First-principles data

r2SCAN+rVV10 gives an unsupported (101) nanosheet comprising 12 cationic layers of orthorhombic Pca21-HfO2 (polar axis c, with 1 × (OH⁻ added on the positive face and H⁺ added on the negative face) per 36 Å² cell) (remark: not checked against measurements; the bare film is only metastable) a ΔE_rxn per pair of charges added to the faces (clean-slab reference, H2O consumed, exothermic if negative) of -4.387 eV.
r2SCAN gives helium at an interstitial site in RhSi (#62) (most stable site, He next to 4 Si and 5 Rh) a nearest He–Si separation of 2.01 angstrom, a nearest He–Rh separation of 2.36 angstrom and a distance from He to the nearest ideal Si lattice site of 1.86 angstrom.
r2SCAN predicts that B on Ga's site next to Ga on As's site in zinc-blende GaAs (F-43m) (in its lowest form at each charge) has a relaxation volume in charge state +1 with the Fermi level at the valence band maximum of -13.7 Å^3, a relaxation volume in charge state +1 with the Fermi level at the conduction band minimum of 4.1 Å^3, a minimum dE_f/dε over defect orientations for biaxial tensile strain in the (001) plane, q = +1, EF at the VBM of 57 meV/%, a largest (most positive) strain derivative of the formation energy among defect orientations, (001) biaxial tension, charge state +1, Fermi level at the valence band maximum of 78 meV/%, a strain sensitivity of the defect formation energy under [110] uniaxial tensile stress, signed minimum over orientations (q = +1, Fermi level at VBM) of -3 meV/% and a maximum strain derivative of the defect formation energy over orientations, uniaxial tension along [110], charge state +1, Fermi level at the VBM of 79 meV/%.
rev-vdW-DF2 gives atomic Cl adsorbed on Ru/Si-terminated CsCl-type RuSi(110) precovered with 16.5 Ru per nm² (0.97 nm² cell) (remark: the surface itself rearranges; the program warned about an electronic state) a nearest-neighbour Cl_ads–Ru_surf distance of 2.32 angstrom.
r2SCAN molecular dynamics predicts that one impact of a neutral 25 eV F atom on bare TiN(100) slab (incident along the normal, aimed at a point 0.1 Å from the highest Ti atom, on a line that passes 0.10 Å from Ti 0.2 Å below the top and 0.10 Å from N 2.2 Å below the top, slab at 0 K, depths below the host's highest atom, negative above it) (remark: one trajectory, not a mean) has an Ek(projectile) at t = 0.5 fs of 27.94 eV, an Ek(projectile) at t = 4.2 fs of 28.97 eV, an Ek(projectile) at t = 7.9 fs of 29.66 eV, an Ek(projectile) at t = 12.5 fs of 6.94 eV, an Ek(projectile) at t = 13.3 fs of 1.84 eV and an Ek(projectile) at t = 21.5 fs of 9.48 eV.
r2SCAN on HSE06 geometries predicts that Nb on Sn's site next to Zn on Sn's site in rutile SnO2 (P42/mnm) (charge 0, spin 1/2, about Cs symmetry, nucleus: Sn with 6 O at 2.01 to 2.14 Å, 2.14 Å from the atom with the most spin) (remark: the isotropic part lacks core polarization) has a Fermi contact term of the ¹¹⁹Sn hyperfine interaction of 150 MHz and an axial component b of the tin-119 hyperfine tensor (A∥ = A_iso + 2b) of 5.30 MHz.
rev-vdW-DF2 gives the band of the O-H stretch of hydrogen-bonded OH bonded to Si (the lower in wavenumber of 2 such; one mode per cell) at the reacting site after the step O-Ru(EtCp)* + N2H4 → O-Ru(NHNH2)* + EtCpH (earlier: Ru(EtCp)(dmpd) binds at O-H and loses dmpd as Hdmpd; dmpd = 2,4-dimethylpentadienyl) on α-cristobalite SiO2(101) with 4.9 single silanols per nm² (1.6 nm² cell) (remark: not checked against measurements; the product may have lower forms) an IR band intensity per simulation cell (electric field along the surface normal) of 520 km/mol.
LC-ωPBE-D3(BJ)/SMD//B3LYP-D4 predicts that S(O)2(OH)(OOH) + GeH(GeH3)3 → H2SO4 + GeH(GeH3)2(OGeH3) (in water) (undissociated molecules at 1 mol/L in pure water, no explicit solvent) (remark: checked against only a few measurements) has a Gibbs free energy of reaction at 25 °C of -358.9 kJ mol⁻¹.
LAK on r2SCAN geometries predicts that an O atom (bonded to 2 In and 2 Ga; to 1 In and 2 Ga without the defect; 3.15 Å from the defect) at an O vacancy holding two H (charge 0; as two H on metals; the missing O was bonded to 2 In and 1 Ga; nearest metals Ga at 1.7 Å, In at 2.2 Å, In at 2.2 Å, In at 3.6 Å and Ga at 3.7 Å) in amorphous ternary oxide containing indium and gallium in a mole ratio of 1 to 1 (remark: such values missed their lab check; a learned potential made the glass) has a ¹⁷O quadrupole coupling constant (C_Q) of 3.43 MHz.
HSE06 gives an O vacancy (charge +1; the missing O was bonded to 2 Ga and 1 Zn; nearest metals Ga at 1.7 Å, Ga at 1.7 Å, Zn at 2.1 Å, Zn at 3.6 Å and Zn at 3.8 Å) in amorphous Ga-Zn oxide (Ga:Zn = 2:1) (remark: not checked against measurements; a learned potential made the glass) an energy with respect to the mean of the two adjacent charge states (positive means this state is never stable) of 2.31 eV.
r2SCAN gives Re_i migration in MoSi2 (#139) a m_Re at the TS of 0 μ_B, a transition-state relaxation volume of 31.6 Å^3, a closest Re-Si contact in the saddle-point configuration of 2.16 angstrom and a closest Re-Mo contact in the saddle-point configuration of 2.37 angstrom.
binary-encounter-Bethe (BEB) theory on G0W0 levels//ωB97X-D3(BJ) predicts that gaseous NiMe2(tmeda) (name: dimethyl(tetramethylethylenediamine)nickel) (remark: not checked against measurements) has a total electron-impact ionization cross section at 50 eV of 33.2 Å², a total electron-impact ionization cross section at 70 eV of 35.4 Å², a total electron-impact ionization cross section at 100 eV of 35.0 Å², a total electron-impact ionization cross section at 200 eV of 28.7 Å², a total electron-impact ionization cross section at 500 eV of 17.6 Å² and a total electron-impact ionization cross section at 1000 eV of 10.9 Å².
HSE06 ΔSCF on r2SCAN+rVV10 geometries predicts that a surface Al atom (bonded to 3 N, and to O of the adsorbate; 1.8 Å below the adsorbate-free surface's top heavy atom; Al-N 1.88 to 1.89 Å, Al-adsorbate O 1.77 Å) beside intact adsorbed acetylacetone (enol) on AlN(0001) with 75% F coverage relative to the top-layer Al sites (coverage 1.00 per nm²) (remark: its lab check passed, but had no case like this; the slab has an unscreened polarization field; the slab's own field lowers the top's lines by roughly 0.55 eV against the substrate's; a bond of the surface opens) has an aluminum 2p3/2 core-electron binding energy shift (ΔCEBE) from the same level in the substrate of 0.01 eV.
LDA gives a bilayer of ZrSSe (S-Zr-Se from the bottom) on ZrS2 in AbC BaC stacking (sites lettered from the bottom, anions in capitals, strained to a common lattice) (remark: not checked against measurements) a calculated energy gap of 0.27 eV.
HSE06 gives selenium replacing oxygen in m-ZrO2 (charge -1, spin 1/2, on the O site with 3 Zr at a mean 2.09 Å, about C1 symmetry, nucleus: Zr with 7 O at 2.06 to 2.29 Å, 3.13 Å from the atom with the most spin) (remark: hardly checked against measurements for such a metal; much of the isotropic part may be the PAW potential's error; the isotropic part is numerically unsure by about 3 MHz; the orbital term is left out, and may be large; the isotropic part lacks core polarization) a ⁹¹Zr principal hyperfine coupling constant of smallest magnitude of 20.3 MHz, an intermediate-magnitude principal value of the ⁹¹Zr hyperfine tensor of 36.0 MHz and a largest-magnitude principal value of the ⁹¹Zr hyperfine tensor of 43.5 MHz.
LAK on r2SCAN geometries predicts that an O atom (bonded to 1 In and 3 Zn; 3.61 Å from the defect) at an O vacancy with one H 2.5 Å away (charge -1; as H on metal; the missing O was bonded to 1 In and 3 Zn; the metals nearest to the vacant site are Zn at 1.5 Å, Zn at 1.7 Å, In at 2.1 Å, Zn at 2.1 Å and Zn at 3.1 Å) in amorphous ternary oxide containing indium and zinc in a mole ratio of 1 to 3 (remark: such values missed their lab check; a learned potential made the glass; it may ionize in a larger cell; metals trap two of the electrons, and in HSE06 such forms are almost never as stable as charge +1) has a ¹⁷O quadrupole coupling constant (C_Q) of 2.91 MHz.